Calculated properties

Task: estimate the r2SCAN+rVV10 result for W single atom on free-standing 1L h-BN with a 5-7-7-5 Stone-Wales defect (at its adsorption site for approach from above) (remark: this method missed its lab check; the atom heals the defect).
Answer: signed height from the midplane of the layer, positive above 1.70 Å

Task: estimate the r2SCAN+rVV10 result for lone titanium adatom on suspended monolayer 1H-WSe$_2$ with a tungsten monovacancy (at its adsorption site for approach from above) (remark: this method missed its lab check).
Answer: signed height from the midplane of the layer, positive above 0.00 Å